A neutral missing phosphorus atom (4-fold site) in orthorhombic WP2 (Cmc2_1) (36-atom simulation cell, P-rich chemical potentials) was studied in PET-OMat-S (machine-learned potential), where its defect formation enthalpy ΔH_f equals 2.4 eV.
Within DFT (PBE), a neutral silicon-on-cobalt antisite defect in cubic CoNiSi (F-43m) (24 atoms per supercell, pure elements as reference) is found to have a defect formation enthalpy ΔH_f of -1.4 eV.
Within PBE+D3(BJ), a neutral Te-on-Se antisite (site 1 of 3) in Mo4S3Se3Te2 (P3m1) (36-atom cell, from the pure elements) is found to have a defect formation enthalpy ΔH_f of 0.7 eV.
Within DFT (PBEsol), a neutral missing nitrogen atom (site 3 of 4) in trigonal TaMoN2 (P3m1) (32 atoms per supercell, pure elements as reference) is found to have a defect formation enthalpy ΔH_f of 2.0 eV.
Within r2SCAN meta-GGA, a neutral missing oxygen atom (site 1 of 5) in orthorhombic TaNbO5 (Immm) (42 atoms per supercell, pure elements as reference) is found to have a defect formation enthalpy ΔH_f of 5.5 eV.
A neutral missing boron atom in w-BN (P6_3mc) (48-atom simulation cell, B-rich chemical potentials) was studied in PET-OMat-S (machine-learned potential), where its defect formation enthalpy ΔH_f equals 8.1 eV.
A neutral N vacancy (next to 4 Hf and 2 Zr) in ZrHfN2 (P4/mmm) (32-atom cell, from the pure elements) was studied in DFT (PBE) (remark: doubtful: it includes the strain energy of another functional's geometry), where its defect formation enthalpy ΔH_f equals 3.2 eV.
Within PBE+D3(BJ), a neutral sulfur-on-selenium antisite defect (next to 3 Sc) in trigonal ScVS2Se2 (P3m1) (24 atoms per supercell, pure elements as reference) is found to have a defect formation enthalpy ΔH_f of 0.0 eV.
A neutral scandium-on-aluminum antisite defect in monoclinic ScCu2AlO4 (C2/m) (32 atoms per supercell, pure elements as reference) was studied in DFT (PBEsol), where its defect formation enthalpy ΔH_f equals -1.3 eV.
Within optB88-vdW, a neutral lithium interstitial in B4 MgO (48-atom simulation cell, O-rich chemical potentials) (remark: doubtful: it includes the strain energy of another functional's geometry) is found to have a defect formation enthalpy ΔH_f of 1.7 eV.
Within DFT (PBE), a neutral Pb interstitial in PbSb2O6 (P-31m) (27-atom cell, from the pure elements) is found to have a defect formation enthalpy ΔH_f of 2.5 eV.
A neutral missing phosphorus atom in monoclinic ordered GaP0.4As0.6 (Cm) (30 atoms per supercell, pure elements as reference) was studied in DFT (PBEsol) (remark: doubtful: it relaxed to a cell whose proportions differ from the given one's by over 8%), where its defect formation enthalpy ΔH_f equals 3.3 eV.
A neutral missing gallium atom in orthorhombic ordered In0.5Ga0.5N (Pmc2_1) (32 atoms per supercell, pure elements as reference) was studied in RPBE (remark: doubtful: it includes the strain energy of another functional's geometry), where its defect formation enthalpy ΔH_f equals 6.9 eV.
A neutral missing potassium atom (site 1 of 2) in tetragonal ordered Rb1.5K1.5AuO (P-4m2) (30 atoms per supercell, pure elements as reference) was studied in PET-OMat-S+D3(BJ) (machine-learned potential), where its defect formation enthalpy ΔH_f equals 1.5 eV.
Within optB86b-vdW, a neutral missing titanium atom in a sheet of ordered Hf0.5Ti0.5S2 (36 atoms per supercell, pure elements as reference) (remark: doubtful: it includes the strain energy of another functional's geometry) is found to have a defect formation enthalpy ΔH_f of 7.9 eV.
A neutral zinc-on-selenium antisite defect in wurtzite ZnSe (P6_3mc) (36-atom simulation cell, Se-rich chemical potentials) was studied in DFT (PBE) (remark: doubtful), where its defect formation enthalpy ΔH_f equals 5.5 eV.
A neutral tungsten-on-niobium antisite defect in cubic Nb3WC4 (Pm-3m) (32 atoms per supercell, pure elements as reference) was studied in SevenNet-l3i5 (machine-learned potential), where its defect formation enthalpy ΔH_f equals 1.2 eV.
Within DFT (PBE), a neutral S vacancy in GeS2 (I-42d) (24-atom cell, Ge-rich) is found to have a defect formation enthalpy ΔH_f of 0.8 eV.
A neutral missing zirconium atom in cubic perovskite BaZrO3 (40 atoms per supercell, pure elements as reference) was studied in PW91 (remark: doubtful: it includes the strain energy of another functional's geometry), where its defect formation enthalpy ΔH_f equals 15.8 eV.
A neutral missing platinum atom (next to 2 Cu and 10 Pt) in cubic Pt7Cu (Fm-3m) (32-atom simulation cell, Pt-rich chemical potentials) was studied in PET-OMAD-S (machine-learned potential), where its defect formation enthalpy ΔH_f equals 1.3 eV.
Within DFT-LDA, a neutral missing selenium atom in hexagonal MoSeTe (P6_3mc) (24 atoms per supercell, pure elements as reference) (remark: doubtful: it includes the strain energy of another functional's geometry) is found to have a defect formation enthalpy ΔH_f of 3.6 eV.
Within DFT (PBE), a neutral hydrogen interstitial in tetragonal BeNi (P4/mmm) (32-atom supercell at -0.8% equibiaxial strain parallel to (001), Be-rich growth conditions) (remark: doubtful: it includes the strain energy of another functional's geometry) is found to have a defect formation enthalpy ΔH_f of 0.9 eV.
A neutral C interstitial in Ti3TaSi8 (Cm) (24-atom cell, from the pure elements) was studied in PET-OMat-S (machine-learned potential), where its defect formation enthalpy ΔH_f equals 2.3 eV.
A neutral antimony-on-copper antisite defect (site 1 of 2) in tetragonal Cu3SbSe4 (I-42m) (32 atoms per supercell, pure elements as reference) was studied in DFT-LDA (remark: doubtful: it includes the strain energy of another functional's geometry), where its defect formation enthalpy ΔH_f equals 1.4 eV.
Within DFT (PBEsol), a neutral missing silicon atom (site 2 of 2) in 6R-CaSi2 (24-atom simulation cell, Ca-rich chemical potentials) is found to have a defect formation enthalpy ΔH_f of 1.8 eV.
A neutral carbon-on-germanium antisite defect (next to 3 C) in rhombohedral Ge3C (R3m) (28-atom simulation cell, Ge-rich chemical potentials) was studied in DFT-LDA (remark: doubtful: it includes the strain energy of another functional's geometry), where its defect formation enthalpy ΔH_f equals 2.0 eV.
Within PBE+D3(BJ), a neutral missing selenium atom in hexagonal ordered GaTe0.5Se0.5 (P6_3mc) (32 atoms per supercell, pure elements as reference) (remark: doubtful) is found to have a defect formation enthalpy ΔH_f of 3.1 eV.
Within r2SCAN+rVV10+SOC, a neutral cadmium-on-mercury antisite defect (site 1 of 4) in orthorhombic ordered Cd0.25Hg0.75Te (Pmm2) (32 atoms per supercell, pure elements as reference) (remark: doubtful: it includes the strain energy of another functional's geometry) is found to have a defect formation enthalpy ΔH_f of -0.6 eV.
Within MACE-MPA-0 (machine-learned potential), a neutral missing antimony atom (site 2 of 7) in monoclinic Zr4GeSb7 (Pm) (24 atoms per supercell, pure elements as reference) is found to have a defect formation enthalpy ΔH_f of 2.1 eV.
Within DFT (PBEsol), a neutral missing tellurium atom (site 2 of 3) in monoclinic MgZn5S3Te3 (Pm) (24 atoms per supercell, pure elements as reference) is found to have a defect formation enthalpy ΔH_f of 2.8 eV.
Within DFT (PBE), a neutral arsenic self-interstitial in cubic ordered AlAs0.25P0.75 (P-43m) (32 atoms per supercell, pure elements as reference) (remark: doubtful: it includes the strain energy of another functional's geometry) is found to have a defect formation enthalpy ΔH_f of 3.9 eV.
Within SCAN, a neutral C vacancy in Si2CGe (P-4m2) (32-atom cell, from the pure elements) (remark: doubtful: it includes the strain energy of another functional's geometry) is found to have a defect formation enthalpy ΔH_f of 1.1 eV.